Calculated properties

r2SCAN+rVV10 run on PdCuF4 (P2_1/c, #14), at 300 K finished: median v_g (heat carriers, highest-κ direction) = 2.0 km s⁻¹, median lifetime of the phonons responsible for heat conduction along the easiest heat-flow direction = 3.1 ps
r2SCAN+rVV10 run on SrIn2S4 (strontium indium sulfide) (Cccm, #66), at 300 K finished: κ-weighted median phonon group velocity for transport along the least conductive direction = 1.4 km s⁻¹, median τ of heat-carrying phonons along the direction of lowest κ = 18 ps
r2SCAN+rVV10 run on NdKTe4 (P4/nbm, #125), at 300 K finished: κ-weighted median phonon group velocity for transport along the least conductive direction = 0.97 km s⁻¹, median τ of heat-carrying phonons along the direction of lowest κ = 16 ps
r2SCAN+U run on Pd3NiCaO8 (R-3m, #166), at 600 K finished: κ-weighted median phonon group velocity for transport along the least conductive direction = 1.8 km s⁻¹, median τ of heat-carrying phonons along the direction of lowest κ = 12 ps
r2SCAN+U run on AgNiF3 (Cmcm), at 300 K finished: κ-weighted median phonon group velocity for transport along the least conductive direction = 1.5 km s⁻¹, median τ of heat-carrying phonons along the direction of lowest κ = 8.0 ps
r2SCAN+rVV10 run on CrGeS3 (P2_1/m, #11), at 600 K finished: median v_g (heat carriers, highest-κ direction) = 2.6 km s⁻¹, median lifetime of the phonons responsible for heat conduction along the easiest heat-flow direction = 3.7 ps
r2SCAN+rVV10 run on Cu2Mg2Ca3Sb4 (P-3m1, #164), at 300 K finished: κ-weighted median phonon group velocity for transport along the least conductive direction = 1.7 km s⁻¹, median τ of heat-carrying phonons along the direction of lowest κ = 14 ps
r²SCAN run on Bi2EuO4Br (P4/mmm, #123), at 600 K finished: median v_g (heat carriers, highest-κ direction) = 1.9 km s⁻¹, median lifetime of the phonons responsible for heat conduction along the easiest heat-flow direction = 6.4 ps
r2SCAN+rVV10 run on InGeTe3 (R-3, #148), at 600 K finished: κ-weighted median phonon group velocity for transport along the least conductive direction = 1.1 km s⁻¹, median τ of heat-carrying phonons along the direction of lowest κ = 22 ps
r2SCAN+rVV10 run on PdSe2 (P21/c), at 300 K finished: κ-weighted median phonon group velocity for transport along the least conductive direction = 1.1 km s⁻¹, median τ of heat-carrying phonons along the direction of lowest κ = 42 ps
r²SCAN run on α-Zr2N2S, at 600 K finished: median v_g (heat carriers, highest-κ direction) = 2.5 km s⁻¹, median lifetime of the phonons responsible for heat conduction along the easiest heat-flow direction = 3.8 ps
r2SCAN+rVV10 run on GeTeSe (C2/m, #12), at 300 K finished: median v_g (heat carriers, highest-κ direction) = 2.2 km s⁻¹, median lifetime of the phonons responsible for heat conduction along the easiest heat-flow direction = 3.6 ps
r2SCAN+rVV10 run on TiGeTe6 (C2/m, #12), at 300 K finished: median v_g (heat carriers, highest-κ direction) = 1.4 km s⁻¹, median lifetime of the phonons responsible for heat conduction along the easiest heat-flow direction = 11 ps
r²SCAN run on triclinic rubidium niobate, at 300 K finished: κ-weighted median phonon group velocity for transport along the least conductive direction = 0.98 km s⁻¹, median τ of heat-carrying phonons along the direction of lowest κ = 1.3 ps
r²SCAN run on KSmP2S6 (P21), at 600 K finished: median v_g (heat carriers, highest-κ direction) = 1.9 km s⁻¹, median lifetime of the phonons responsible for heat conduction along the easiest heat-flow direction = 5.8 ps
r2SCAN+rVV10 run on r-BN (R3m), at 600 K finished: κ-weighted median phonon group velocity for transport along the least conductive direction = 3.6 km s⁻¹, median τ of heat-carrying phonons along the direction of lowest κ = 6.8 ps
r2SCAN+U run on MnBa2O4 (I4/mmm, #139), at 600 K finished: κ-weighted median phonon group velocity for transport along the least conductive direction = 2.2 km s⁻¹, median τ of heat-carrying phonons along the direction of lowest κ = 4.5 ps
r2SCAN+rVV10 run on MnSbSe4 (C2/m, #12), at 600 K finished: κ-weighted median phonon group velocity for transport along the least conductive direction = 1.2 km s⁻¹, median τ of heat-carrying phonons along the direction of lowest κ = 32 ps
r²SCAN run on hollandite-type Ru6BaO12, at 600 K finished: κ-weighted median phonon group velocity for transport along the least conductive direction = 2.0 km s⁻¹, median τ of heat-carrying phonons along the direction of lowest κ = 12 ps
r2SCAN+rVV10 run on MnGeSe3 (P2_1/m, #11), at 300 K finished: median v_g (heat carriers, highest-κ direction) = 1.6 km s⁻¹, median lifetime of the phonons responsible for heat conduction along the easiest heat-flow direction = 6.6 ps
r2SCAN+rVV10 run on AlScBa2S5 (Cmc2_1, #36), at 300 K finished: κ-weighted median phonon group velocity for transport along the least conductive direction = 2.1 km s⁻¹, median τ of heat-carrying phonons along the direction of lowest κ = 30 ps
r²SCAN run on Nb2CaO4 (Pbcm, #57), at 600 K finished: κ-weighted median phonon group velocity for transport along the least conductive direction = 3.1 km s⁻¹, median τ of heat-carrying phonons along the direction of lowest κ = 8.7 ps
r²SCAN run on o-zirconium(IV) nitride, at 600 K finished: κ-weighted median phonon group velocity for transport along the least conductive direction = 2.3 km s⁻¹, median τ of heat-carrying phonons along the direction of lowest κ = 3.5 ps
r²SCAN run on Hg(OH)F (mercury(II) hydroxide fluoride) (P2_12_12_1, #19), at 300 K finished: median v_g (heat carriers, highest-κ direction) = 1.8 km s⁻¹, median lifetime of the phonons responsible for heat conduction along the easiest heat-flow direction = 8.5 ps
r²SCAN run on SnCaTeO6 (P312, #149), at 600 K finished: median v_g (heat carriers, highest-κ direction) = 2.6 km s⁻¹, median lifetime of the phonons responsible for heat conduction along the easiest heat-flow direction = 5.6 ps
r²SCAN run on Pt3Ca2O8 (R-3m, #166), at 600 K finished: κ-weighted median phonon group velocity for transport along the least conductive direction = 2.0 km s⁻¹, median τ of heat-carrying phonons along the direction of lowest κ = 26 ps
r2SCAN+rVV10 run on SnPdSe3 (C2/m, #12), at 600 K finished: median v_g (heat carriers, highest-κ direction) = 2.0 km s⁻¹, median lifetime of the phonons responsible for heat conduction along the easiest heat-flow direction = 5.7 ps
r2SCAN+rVV10 run on CrGa2S4 (P-1, #2), at 600 K finished: κ-weighted median phonon group velocity for transport along the least conductive direction = 1.8 km s⁻¹, median τ of heat-carrying phonons along the direction of lowest κ = 46 ps
r2SCAN+rVV10 run on PdSiSe3 (C2/m, #12), at 600 K finished: median v_g (heat carriers, highest-κ direction) = 2.2 km s⁻¹, median lifetime of the phonons responsible for heat conduction along the easiest heat-flow direction = 7.5 ps
r2SCAN+rVV10 run on LaInS3 (P21/m), at 600 K finished: κ-weighted median phonon group velocity for transport along the least conductive direction = 1.2 km s⁻¹, median τ of heat-carrying phonons along the direction of lowest κ = 6.3 ps
r²SCAN run on Ca2Ag3TaO6 (C2/m), at 600 K finished: median v_g (heat carriers, highest-κ direction) = 3.4 km s⁻¹, median lifetime of the phonons responsible for heat conduction along the easiest heat-flow direction = 4.5 ps
r2SCAN+rVV10 run on Ga2CaBa2As4 (C2/m, #12), at 300 K finished: κ-weighted median phonon group velocity for transport along the least conductive direction = 1.4 km s⁻¹, median τ of heat-carrying phonons along the direction of lowest κ = 13 ps